DFT results

We ran r²SCAN+SOC on a neutral Pd vacancy (8-fold site) in Ca2ScPd3As4 (space group P-4m2) (40-atom cell) and found that its density of states within about 0.4 eV of the Fermi energy is 0.385 states/eV per atom.
When HfZrAsP (space group P6₃mc, No. 186) is calculated with r²SCAN+SOC, the density of states within about 0.4 eV of the Fermi energy is 0.263 states/eV per atom.
We ran PBEsol on Ge-site Cu (4-fold site) in Sr₂Ir₄InGe₃ (space group C222, No. 21) (sublattice concentration 1/9) and found that its density of states within about 0.4 eV of the Fermi energy is 0.401 states/eV per atom.
When the neutral Pt vacancy in PtZn₃ (space group Pm3̄m, No. 221) (simulation box of 32 atoms) is calculated with vdW-DF2, the density of states within about 0.4 eV of the Fermi energy is 0.355 states/eV per atom.
We ran r2SCAN on the neutral Pd vacancy in Sc₂PdAu (space group P4/mmm, No. 123) (simulation box of 32 atoms) and found that its density of states within about 0.4 eV of the Fermi energy is 0.717 states/eV per atom.
We ran vdW-DF-cx on the neutral Fe vacancy in Ti₂FeIr (space group P4/mmm, No. 123) (simulation box of 32 atoms) and found that its density of states within about 0.4 eV of the Fermi energy is 0.789 states/eV per atom, its spin polarization near E_F is 19.63 %, its total magnetic moment per cell is 2.462 μB and its highest spin magnetic moment among all atomic sites is 0.879 μB.
We ran r²SCAN+SOC on N-site P in V₄In₂CN (space group P3̄m1, No. 164) (sublattice concentration 1/4) and found that its density of states within about 0.4 eV of the Fermi energy is 0.734 states/eV per atom.
We ran PBEsol on As substituting for Al in MnCo2Al (space group Fm-3m) (1 in 8) and found that its density of states within about 0.4 eV of the Fermi energy is 0.550 states/eV per atom, its spin polarization near E_F is 73.29 %, its total magnetic moment per cell is 34.02 μB and its highest spin magnetic moment among all atomic sites is 2.719 μB.
When Mo-site Mn in A15 Mo₃Pt (sublattice concentration 1/24) is calculated with r2SCAN, the density of states within about 0.4 eV of the Fermi energy is 0.944 states/eV per atom, the spin polarization near E_F is -2.05 %, the total magnetic moment per cell is 2.339 μB and the highest spin magnetic moment among all atomic sites is 3.425 μB.
When TaWS3Te (space group P1) is calculated with r²SCAN+rVV10, the density of states within about 0.4 eV of the Fermi energy is 0.419 states/eV per atom.
We ran r2SCAN on a neutral native Si interstitial in MoSiC₂ (space group R3m, No. 160) (simulation box of 28 atoms) (remark: doubtful: the average over energy may be far from the value at the Fermi level itself, and can even change the other way) and found that its density of states within about 0.4 eV of the Fermi energy is 0.410 states/eV per atom.
When HfW₂MoSi₇As (space group Amm2, No. 38) (mid pair) is calculated with r²SCAN+rVV10, the density of states within about 0.4 eV of the Fermi energy is 0.246 states/eV per atom.
When the neutral O vacancy (next to 3 Hf and 3 Zr) in ordered Hf₀.₇₅Zr₂.₂₅O (space group R32, No. 155) (simulation box of 32 atoms) is calculated with N12, the density of states within about 0.4 eV of the Fermi energy is 0.683 states/eV per atom.
When Ge-site Cu in Ca₃ZnAl₃Ge₂ (space group P31m, No. 157) (sublattice concentration 1/6) is calculated with OFR2, the density of states within about 0.4 eV of the Fermi energy is 0.326 states/eV per atom.
We ran r²SCAN+SOC on Mo-site W in ZrNbMo (space group Imma, No. 74) (8.33% W doping) and found that its density of states within about 0.4 eV of the Fermi energy is 1.051 states/eV per atom.
When Nb₂CoIr₅ (space group I4/mmm, No. 139) is calculated with r2SCAN, the density of states within about 0.4 eV of the Fermi energy is 0.474 states/eV per atom and the ΔE_mix vs. Pm3̄m NbIr₃ and Pm3̄m NbCo₃ is 9.528 meV/atom.
When Sb substituting for Co (6-fold site) in Hf4Co7Ge6 (space group Im-3m) (1 in 14) is calculated with AM05, the density of states within about 0.4 eV of the Fermi energy is 0.718 states/eV per atom.
We ran LDA on Y4Ni6TlInGe8 (space group I-42m) and found that its density of states within about 0.4 eV of the Fermi energy is 0.390 states/eV per atom.
We ran HSE06 on the neutral Ir vacancy (site 2 of 3) in Sr₂Ir₄ZnSn₃ (space group P4̄m2, No. 115) (simulation box of 30 atoms) and found that its density of states within about 0.4 eV of the Fermi energy is 0.378 states/eV per atom.
When Ta₂MoN₃ (space group P6̄2m, No. 189) is calculated with PBEsol, the density of states within about 0.4 eV of the Fermi energy is 0.551 states/eV per atom.
We ran vdW-DF2 on In₂Ga₂PSb₃ (space group R3̄m, No. 166) and found that its density of states within about 0.4 eV of the Fermi energy is 0.520 states/eV per atom.
We ran HSE06 on Au-site Zn (12-fold site) in CaAu₆Ge₂ (space group P4/mmm, No. 123) (sublattice concentration 1/24) and found that its density of states within about 0.4 eV of the Fermi energy is 0.259 states/eV per atom.
When Pd-site Au (site 2 of 5) in CaPd₁₂Sn₃ (space group P4/mmm, No. 123) (8.33% Au doping) is calculated with rev-vdW-DF2, the density of states within about 0.4 eV of the Fermi energy is 0.391 states/eV per atom.
We ran LDA on O-site F in Zr₃O (space group P6₃22, No. 182) (sublattice concentration 1/6) and found that its density of states within about 0.4 eV of the Fermi energy is 0.712 states/eV per atom.
When Pt-site Al in 1T-PtSe₂ (space group P3̄m1, No. 164) (sublattice concentration 1/9) is calculated with r²SCAN+rVV10, the density of states within about 0.4 eV of the Fermi energy is 0.186 states/eV per atom.
When Pb substituting for Al in MgAu4Zn2Al (space group R-3m) (1 in 4) is calculated with vdW-DF2, the density of states within about 0.4 eV of the Fermi energy is 0.268 states/eV per atom.
When Zr-site Sn in Hf₄ZrC₄N (space group R3m, No. 160) (sublattice concentration 1/4) is calculated with PBEsol, the density of states within about 0.4 eV of the Fermi energy is 0.172 states/eV per atom.
When Mn-site Re in TiNbMnRu (space group P4mm, No. 99) (sublattice concentration 1/8) is calculated with r2SCAN, the density of states within about 0.4 eV of the Fermi energy is 0.321 states/eV per atom.
When Zr₆Sn₂O (space group P4/mnc, No. 128) is calculated with rev-vdW-DF2, the density of states within about 0.4 eV of the Fermi energy is 0.696 states/eV per atom.
We ran HSEsol on Si-site Ge in LaRh₆Si₃Sb (space group P6̄m2, No. 187) (sublattice concentration 1/9) and found that its density of states within about 0.4 eV of the Fermi energy is 0.283 states/eV per atom.
When Cu-site Pt in Ba₂CuO₃ (space group Immm, No. 71) (sublattice concentration 1/5) is calculated with HSE06, the density of states within about 0.4 eV of the Fermi energy is 0.044 states/eV per atom.
When Ga substituting for Ge (site 1 of 2) in Fe2AlGe (space group Pm-3m) (1 in 8) is calculated with r2SCAN (remark: doubtful: the cells may be in different spin or electronic states, so their differences needn't come from the stated change), the density of states within about 0.4 eV of the Fermi energy is 0.521 states/eV per atom.